Calculated properties

formula & space group & case & method & net magnetic moment [μB per atom] \\
\hline
tetragonal Mg$_3$MnTe$_4$ & #115 & (001) in-plane biaxial strain of +2.25% & DFT (LDA) & 0.00 \\